Calculated properties

a-SiO2 surface at a coverage of 4.1 OH/nm², band of the Si-O stretch of OH bonded to Ru and Si (one mode per cell) at the reacting site before the step O-H* + O-Ru(EtCp)* → (O)2Ru* + EtCpH (earlier: Ru(EtCp)(dmpd) binds at O-H and loses dmpd as Hdmpd; dmpd = 2,4-dimethylpentadienyl), cell area 1.5 nm² by rev-vdW-DF2 (remark: one small patch, and a learned potential made the glass) → mean length of the stretching bonds 1.668 Å
bare Si(001)-2×1, band of the symmetric Si-Cl stretch of Cl bonded to Si (mixed with the Si-Si stretch of Si bonded to three Cl and Si; the higher in wavenumber of 2 such; one mode per cell) at the reacting site after the step SiHCl3(g) → SiCl3* + H* (at the two atoms of one dimer (bare Si and bare Si)), cell area 2.4 nm² by r2SCAN+rVV10 (remark: the product may have lower forms) → mean length of the stretching bonds 2.055 Å, Cartesian force constant between the bond's two atoms (along the bond) 13.8 eV/Å², share of the named motion in the band 43 %